Computed values

[PBEsol on r2SCAN geometries] RuSi in Pm-3m, Ga migration by the interstitial mechanism (remark: not checked against measurements): E_int − E_min, with E_int for the true interstitial and E_min for the lowest-energy form, on a host site = 1.09 eV
[optB86b-vdW on r2SCAN geometries] hexagonal vanadium mononitride in P-6m2, Ti diffusing interstitially (remark: not checked against measurements): E_int − E_min, with E_int for the true interstitial and E_min for the lowest-energy form, on a host site = 1.17 eV
[optB86b-vdW on r2SCAN geometries] orthorhombic titanium monosilicide in Pnma, W diffusing interstitially, setting with b shortest and a longest (remark: not checked against measurements): E_int − E_min, with E_int for the true interstitial and E_min for the lowest-energy form, on a host site = 0.74 eV